Task: estimate the r²SCAN result for an O atom (bonded to 2 In and 2 Ga; 3.84 Å from the defect) at interstitial H (charge +1; as a hydroxyl; nearest metals Ga at 2.3 Å, Zn at 2.3 Å, Ga at 2.4 Å, Ga at 2.5 Å and In at 2.8 Å) in amorphous In-Ga-Zn-O (In:Ga:Zn = 1:4:1) (remark: not checked against measurements; a learned potential made the glass; without the cell's charged background, about 0.2 eV higher per unit of positive charge; with the core hole its sign may differ).
Answer: initial-state O 1s binding energy relative to the average for oxygen in the defect-free film 0.23 eV and initial-state oxygen 1s core-electron binding energy minus that of the same atom without the defect 0.08 eV

Task: estimate the r²SCAN result for an O atom (bonded to 1 Ga and 3 Zn; 3.94 Å from the defect) at interstitial H (charge -1; as a hydroxyl; nearest metals Ga at 2.3 Å, Ga at 2.5 Å, Ga at 2.5 Å, Zn at 3.0 Å and Zn at 3.5 Å) in amorphous Ga-Zn mixed oxide with a molar Ga-to-Zn ratio of 1:2 (remark: not checked against measurements; a learned potential made the glass; metals trap two of the electrons, and in HSE06 such forms are almost never as stable as charge +1; without the cell's charged background, about 0.2 eV higher per unit of positive charge; with the core hole its sign may differ).
Answer: initial-state O 1s binding energy relative to the average for oxygen in the defect-free film 0.69 eV and initial-state oxygen 1s core-electron binding energy minus that of the same atom without the defect -0.02 eV

Q: What does r²SCAN give for an O atom (bonded to 2 Ga; 2.08 Å from the defect) at interstitial H (charge -1; as a hydroxyl; nearest metals Ga at 2.5 Å, In at 2.7 Å, Ga at 3.1 Å, In at 3.2 Å and Ga at 3.2 Å) in amorphous In-Ga oxide (In:Ga = 1:2) (remark: not checked against measurements; a learned potential made the glass; the structure isn't a minimum in HSE06; metals trap two of the electrons, and in HSE06 such forms are almost never as stable as charge +1; includes a lasting rearrangement of the glass; without the cell's charged background, about 0.2 eV higher per unit of positive charge; with the core hole its sign may differ)?
A: The initial-state O 1s binding energy relative to the average for oxygen in the defect-free film is -0.64 eV and the initial-state oxygen 1s core-electron binding energy minus that of the same atom without the defect is 0.33 eV.